First-principles data

| crystal | symmetry | system | theory | result |
|---|---|---|---|---|
| B1 AgBr | - | (111) plane strained biaxially by +0.5% | GFN1-xTB (tight binding) | energy relative to the unstrained structure 0.114 meV/atom; direction-averaged in-plane stress σip (positive for tension) 0.136 GPa |
| CoH | Fm-3m | - | PBE | ΔEf 0.08 eV atom⁻¹ |
| Tb2V5Co6Ni6 | R-3m | - | PBE | volume per atom 13.2 Å3/atom |
| ordered In0.25Ga0.75Se | P3m1, trigonal | - | PET-MAD-S 1.6+D3(BJ) (machine-learned potential) | isotropic shear modulus μ (Hill approximation) 18.19 GPa; aggregate Young's modulus Y (VRH) 45.74 GPa; C11 89.91 GPa; C12 25.94 GPa; C13 11.24 GPa; C33 37.09 GPa |